Computed values

## surface reaction CHCHCCH<sub>2</sub>O(ads) + O(ads) → CHCHCCHO(ads) + OH(ads) on Ru(10-15)
RPBE//rev-vdW-DF2 results
activation barrier from the separately adsorbed reactants: 1.78 eV